{"formula": "a-HfO2 with an OH site density of 6.7 sites/nm²", "case": "tetrakis(tert-butoxo)hafnium adsorbed on a full inhibitor layer of butanethiol (bound by BuSH + OH* → C4H9S* + H2O; 3.3 per nm²), less one molecule per cell,, simulation cell cross-section 1.19 nm²", "xc": "transition-state theory on ωB97M-V//r²SCAN+rVV10", "remark": "not checked against measurements; crowded by its periodic images; one patch of a glass that a learned potential made; with estimated vibrations", "Arrhenius parameter Ea of molecular desorption at 250 °C [eV]": 1.13, "log10[k_des,mol (s⁻¹)] at 150 °C": 7.4, "log10[k_des,mol (s⁻¹)] at 250 °C": 10.0, "log10[k_des,mol (s⁻¹)] at 350 °C": 11.7}
{"formula": "a-SiO2 with an OH site density of 4.1 sites/nm²", "case": "tetrakis(dimethylamido)hafnium adsorbed on a full inhibitor layer of butanoic acid (bound by nPrCOOH + OH* → C4H7O2* + H2O; 3.4 per nm²), simulation cell cross-section 1.45 nm²", "xc": "transition-state theory on rev-vdW-DF2//r²SCAN+rVV10", "remark": "not checked against measurements; one patch of a glass that a learned potential made; the slab has a lower form; with estimated vibrations", "Arrhenius parameter Ea of molecular desorption at 250 °C [eV]": 0.64, "log10[k_des,mol (s⁻¹)] at 150 °C": 11.5, "log10[k_des,mol (s⁻¹)] at 250 °C": 13.0}
{"formula": "amorphous Al2O3 with 7.2 OH per nm²", "case": "Mo(CO)6 adsorbed on a full inhibitor layer of bis(dimethylamino)dimethylsilane (bound by SiMe2(NMe2)2 + H* → SiC4H12N* + C2H7N; 1.8 per nm²), less one molecule per cell,, 1.11 nm² cell", "xc": "transition-state theory on rev-vdW-DF2//r²SCAN+rVV10", "remark": "not checked against measurements; one patch of a glass that a learned potential made; the slab has a lower form; with estimated vibrations", "Arrhenius parameter Ea of molecular desorption at 250 °C [eV]": 0.52, "log10[k_des,mol (s⁻¹)] at 150 °C": 10.2, "log10[k_des,mol (s⁻¹)] at 250 °C": 11.4, "log10[k_des,mol (s⁻¹)] at 350 °C": 12.2}
{"formula": "a-Si3N4 with 4.3 NH2/nm² and 4.3 NH/nm²", "case": "tricarbonyl(cycloheptatriene)molybdenum adsorbed on a full inhibitor layer of acetylacetone (enol) (bound by Hacac + NH2* → C5H7O2* + NH3; 3.4 per nm²), less one molecule per cell,, simulation cell cross-section 1.16 nm²", "xc": "transition-state theory on r²SCAN+rVV10", "remark": "not checked against measurements; one patch of a glass that a learned potential made; the slab has a lower form; with estimated vibrations", "Arrhenius parameter Ea of molecular desorption at 250 °C [eV]": 0.68, "log10 A (s⁻¹), molecular desorption, 250 °C": 17.9, "log10[k_des,mol (s⁻¹)] at 150 °C": 9.8, "log10[k_des,mol (s⁻¹)] at 250 °C": 11.3, "log10[k_des,mol (s⁻¹)] at 350 °C": 12.4}
{"formula": "pristine W(110)", "case": "MoOCl4 adsorbed on a full inhibitor layer of acetic acid (bound by AcOH → C2H3O2* + ½ H2; 7.4 per nm²), simulation cell cross-section 1.48 nm²", "xc": "transition-state theory on r²SCAN+rVV10", "remark": "not checked against measurements; each molecule is taken to wait as the bound ion; the adsorbed precursor is ionized, so this holds only at about one per cell; with estimated vibrations", "Arrhenius parameter Ea of molecular desorption at 400 °C [eV]": 2.11, "log10 A (s⁻¹), molecular desorption, 400 °C": 16.6, "log10[k_des,mol (s⁻¹)] at 250 °C": -3.8, "log10[k_des,mol (s⁻¹)] at 400 °C": 0.8, "log10[k_des,mol (s⁻¹)] at 550 °C": 3.6}
{"formula": "bare Mo(110)", "case": "MoCl5 adsorbed on a full inhibitor layer of butyl(dimethylamino)dimethylsilane (bound by SiMe2(nBu)(NMe2) → SiC8H20N* + ½ H2; 2.0 per nm²), less one molecule per cell,, 1.54 nm² cell", "xc": "transition-state theory on rev-vdW-DF2//r²SCAN+rVV10", "remark": "not checked against measurements; with estimated vibrations", "Arrhenius parameter Ea of molecular desorption at 400 °C [eV]": 6.11, "log10[k_des,mol (s⁻¹)] at 250 °C": -40.8, "log10[k_des,mol (s⁻¹)] at 400 °C": -27.7, "log10[k_des,mol (s⁻¹)] at 550 °C": -19.4}
{"formula": "a-Ta2O5 with an OH site density of 4.7 sites/nm²", "case": "tricarbonyl(trimethylenemethane)ruthenium adsorbed on a full inhibitor layer of butanethiol (bound by BuSH + OH* → C4H9S* + H2O; 3.1 per nm²), simulation cell cross-section 1.27 nm²", "xc": "transition-state theory on optB88-vdW//r²SCAN+rVV10", "remark": "not checked against measurements; one patch of a glass that a learned potential made; the slab has a lower form; with estimated vibrations", "Arrhenius parameter Ea of molecular desorption at 250 °C [eV]": 0.74, "log10[k_des,mol (s⁻¹)] at 150 °C": 8.7, "log10[k_des,mol (s⁻¹)] at 250 °C": 10.5, "log10[k_des,mol (s⁻¹)] at 350 °C": 11.6}
{"formula": "pristine Ru(0001)", "case": "RuO4 adsorbed on a full inhibitor layer of isopropanol (bound by iPrOH → C3H7O* + ½ H2; 3.8 per nm²), simulation cell cross-section 1.57 nm²", "xc": "transition-state theory on optB88-vdW//r²SCAN+rVV10", "remark": "not checked against measurements; the inhibitors move aside, over an unknown barrier; with estimated vibrations", "Arrhenius parameter Ea of molecular desorption at 250 °C [eV]": 4.12, "log10[k_des,mol (s⁻¹)] at 150 °C": -31.9, "log10[k_des,mol (s⁻¹)] at 250 °C": -22.5, "log10[k_des,mol (s⁻¹)] at 350 °C": -16.1}